First-principles data

* NbNi$_2$ [I4/mmm]: LDA density of states within about 0.2 eV of the Fermi energy 0.597 states/eV per atom, mean Fermi velocity ⟨v$_F$⟩ 3.411 10⁵ m/s
* AgAl$_4$CoRu$_3$ [Fmm2]: r2SCAN (remark: doubtful: the average over energy may be far from the value at the Fermi level itself, and can even change the other way) density of states within about 0.2 eV of the Fermi energy 0.360 states/eV per atom
* BaCoO$_6$Sc [P312], fixed BaScIrO$_6$ cell: BLYP density of states within about 0.2 eV of the Fermi energy 0.676 states/eV per atom, DOS spin polarization near E$_F$ -99.96 %, maximum local spin moment 1.427 μ_B
* AuIn$_2$Pd [P$\bar{3}$m1]: TM density of states within about 0.2 eV of the Fermi energy 0.419 states/eV per atom, mean Fermi velocity ⟨v$_F$⟩ 9.355 10⁵ m/s